When SiH3N(CH3)2 adsorbed on Ni/Si-terminated NiSi(111) precovered with 1.9 Me-amd per nm² (1.54 nm² cell, Me-amd: N,N'-dimethylacetamidinate) is calculated with rev-vdW-DF2 (remark: the layer rearranges into a higher form than its reference, and a lower one may exist; an adsorbed state may be short-lived; the search may have missed a lower arrangement of the layer), the shortest adsorbate-to-substrate N–Si bond distance is 1.90 Å, the shortest adsorbate-to-substrate Si–Ni bond distance is 2.40 Å, the shortest bond from adsorbate Si to surface Si is 2.42 Å, the shortest adsorbate-to-substrate H–Ni bond distance is 1.59 Å, the r(C–N) within the adsorbate is 1.48 Å and the r(N–Si) within the adsorbate is 2.16 Å.

We ran rev-vdW-DF2 on tmeda adsorbed on Si-terminated NiSi2(111) precovered with 5.2 Cl per nm² (1.15 nm² cell, tmeda: tetramethylethylenediamine) and found that its shortest adsorbate-to-substrate N–Si bond distance is 2.06 Å, its max. C-N bond length (adsorbate) is 1.50 Å and its carbon–carbon bond length in the adsorbate is 1.54 Å.